First-principles data

gaseous SiOFBr, name: bromofluorooxosilicon | ωB97M-V without VV10//ωB97X-D3(BJ) (remark: not checked against measurements) | mean static electronic polarizability: 6.95 Å³
gaseous VF3, name: vanadium trifluoride | ωB97M-V without VV10//ωB97X-D3(BJ) (remark: not checked against measurements) | mean static electronic polarizability: 4.53 Å³